Computed values

HSE06 on r2SCAN geometries run on amorphous In-Ga-Zn oxide (In:Ga:Zn = 1:1:4), Zn atom (bonded to 4 O; 3.21 Å from the defect) at an O vacancy holding two H (charge +2; as one H on metal and a hydroxyl; the missing O was bonded to 1 In and 3 Zn; nearest metals Zn at 1.9 Å, Zn at 2.0 Å, Zn at 2.4 Å, In at 2.6 Å and Ga at 3.1 Å) (remark: such values missed their lab check; a learned potential made the glass; the sign means little, as η is near 1) finished: quadrupole coupling C_Q of ⁶⁷Zn = -22.4 MHz
r2SCAN run on low-density a-InGaZnO₄ (ρ = 4.75 g/cm³), Zn atom (bonded to 4 O; 2.41 Å from the defect) at interstitial H (charge -1; as a hydroxyl; nearest metals Ga at 2.3 Å, Zn at 2.4 Å, In at 2.6 Å, Zn at 2.9 Å and In at 3.0 Å) (remark: such values missed their lab check; a learned potential made the glass; metals trap two of the electrons, and in HSE06 such forms are almost never as stable as charge +1) finished: quadrupole coupling C_Q of ⁶⁷Zn = -23.4 MHz, field-gradient asymmetry η = 0.18
LAK on r2SCAN geometries run on amorphous In-Ga-Zn-O (In:Ga:Zn = 2:1:3), Zn atom (bonded to 4 O; 3.94 Å from the defect) at an O vacancy holding two H (charge 0; as two H on metals; the missing O was bonded to 1 In, 1 Ga and 2 Zn; nearest metals Ga at 1.9 Å, Zn at 2.1 Å, Zn at 2.1 Å, In at 2.4 Å and Zn at 3.3 Å) (remark: such values missed their lab check; a learned potential made the glass) finished: quadrupole coupling C_Q of ⁶⁷Zn = 29.3 MHz
r2SCAN run on amorphous In-Ga-Zn-O (In:Ga:Zn = 1:3:2), Zn atom (bonded to 4 O; 3.80 Å from the defect) at interstitial H (charge -1; as a hydroxyl; nearest metals Ga at 2.4 Å, Zn at 2.5 Å, In at 3.1 Å, Ga at 3.4 Å and Zn at 3.7 Å) (remark: such values missed their lab check; a learned potential made the glass; it may ionize in a larger cell; metals trap two of the electrons, and in HSE06 such forms are almost never as stable as charge +1) finished: quadrupole coupling C_Q of ⁶⁷Zn = -27.1 MHz, field-gradient asymmetry η = 0.63
HSE06 on r2SCAN geometries run on amorphous In-Ga-Zn oxide (In:Ga:Zn = 5:1:6), Zn atom (bonded to 4 O at 1.92 to 2.08 Å) (the lower in coupling of 2 such), defect-free, quenched sample 3 (remark: such values missed their lab check; a learned potential made the glass) finished: quadrupole coupling C_Q of ⁶⁷Zn = 17.6 MHz
r2SCAN run on amorphous In-Ga-Zn-O (In:Ga:Zn = 2:3:1), Zn atom (bonded to 3 O; to 4 O without the defect; 2.53 Å from the defect) at an O vacancy holding one H (charge -1; as H on metal; the missing O was bonded to 2 In, 1 Ga and 1 Zn; nearest metals In at 1.5 Å, In at 1.8 Å, In at 2.6 Å, In at 2.8 Å and Ga at 3.4 Å) (remark: such values missed their lab check; a learned potential made the glass; metals trap two of the electrons, and in HSE06 such forms are almost never as stable as charge +1) finished: quadrupole coupling C_Q of ⁶⁷Zn = 50.2 MHz, field-gradient asymmetry η = 0.55
r2SCAN run on amorphous In-Ga-Zn-O (In:Ga:Zn = 2:1:1), Zn atom (bonded to 5 O; 2.65 Å from the defect) at an O vacancy holding one H (charge -1; as H on metal; the missing O was bonded to 2 In and 1 Ga; nearest metals In at 1.9 Å, Ga at 2.1 Å, In at 2.3 Å, Zn at 2.7 Å and Zn at 3.2 Å) (remark: such values missed their lab check; a learned potential made the glass; it may ionize in a larger cell; metals trap two of the electrons, and in HSE06 such forms are almost never as stable as charge +1) finished: quadrupole coupling C_Q of ⁶⁷Zn = -4.3 MHz, field-gradient asymmetry η = 0.22
HSE06 on r2SCAN geometries run on amorphous In-Ga-Zn-O (In:Ga:Zn = 5:1:3), Zn atom (bonded to 4 O at 1.90 to 2.01 Å), pristine, quenched model 2 (remark: such values missed their lab check; a learned potential made the glass) finished: quadrupole coupling C_Q of ⁶⁷Zn = 17.2 MHz
LAK on r2SCAN geometries run on amorphous In-Zn mixed oxide with a molar In-to-Zn ratio of 1:2, Zn atom (bonded to 4 O at 1.96 to 2.00 Å) (the highest in coupling of 3 such), pristine, quenched model 1 (remark: such values missed their lab check; a learned potential made the glass) finished: quadrupole coupling C_Q of ⁶⁷Zn = 23.2 MHz
LAK on r2SCAN geometries run on amorphous In-Zn oxide (In:Zn = 1:1), Zn atom (bonded to 4 O at 1.90 to 2.01 Å), defect-free, quenched sample 3 (remark: such values missed their lab check; a learned potential made the glass) finished: quadrupole coupling C_Q of ⁶⁷Zn = -16.0 MHz
HSE06 on r2SCAN geometries run on amorphous Ga-Zn mixed oxide with a molar Ga-to-Zn ratio of 1:2, Zn atom (bonded to 4 O at 1.94 to 2.47 Å), pristine, quenched model 2 (remark: such values missed their lab check; a learned potential made the glass) finished: quadrupole coupling C_Q of ⁶⁷Zn = 39.5 MHz
LAK on r2SCAN geometries run on amorphous In-Zn mixed oxide with a molar In-to-Zn ratio of 1:3, Zn atom (bonded to 3 O; to 4 O without the defect; 2.25 Å from the defect) at an O vacancy holding one H (charge -1; as H on metal; the missing O was bonded to 3 In and 1 Zn; nearest metals In at 1.7 Å, Zn at 2.0 Å, Zn at 2.2 Å, Zn at 2.7 Å and Zn at 3.0 Å) (remark: such values missed their lab check; a learned potential made the glass; it may ionize in a larger cell; metals trap two of the electrons, and in HSE06 such forms are almost never as stable as charge +1) finished: quadrupole coupling C_Q of ⁶⁷Zn = 47.0 MHz
r2SCAN run on amorphous In-Ga-Zn-O (In:Ga:Zn = 3:1:1), Zn atom (bonded to 4 O; 2.82 Å from the defect) at interstitial H (charge +1; as a hydroxyl; nearest metals Zn at 2.5 Å, In at 2.7 Å, Zn at 2.7 Å, In at 2.8 Å and Zn at 2.8 Å) (remark: such values missed their lab check; a learned potential made the glass; the sign means little, as η is near 1) finished: quadrupole coupling C_Q of ⁶⁷Zn = -26.9 MHz, field-gradient asymmetry η = 1
LAK on r2SCAN geometries run on amorphous Ga-Zn mixed oxide with a molar Ga-to-Zn ratio of 1:5, Zn atom (bonded to 4 O at 1.92 to 2.01 Å), pristine, quenched model 1 (remark: such values missed their lab check; a learned potential made the glass; the sign means little, as η is near 1) finished: quadrupole coupling C_Q of ⁶⁷Zn = 15.7 MHz
r2SCAN run on amorphous In-Ga-Zn-O (In:Ga:Zn = 1:1:2), Zn atom (bonded to 3 O; to 4 O without the defect; 2.43 Å from the defect) at an O vacancy (charge 0; the missing O was bonded to 1 In and 3 Zn; nearest metals In at 1.6 Å, Zn at 1.8 Å, Zn at 2.3 Å, Zn at 2.4 Å and Ga at 3.6 Å) (remark: such values missed their lab check; a learned potential made the glass) finished: quadrupole coupling C_Q of ⁶⁷Zn = 46.3 MHz, field-gradient asymmetry η = 0.50
LAK on r2SCAN geometries run on amorphous In-Ga-Zn oxide (In:Ga:Zn = 3:1:2), Zn atom (bonded to 4 O at 1.97 to 2.05 Å), defect-free, quenched sample 2 (remark: such values missed their lab check; a learned potential made the glass) finished: quadrupole coupling C_Q of ⁶⁷Zn = 16.7 MHz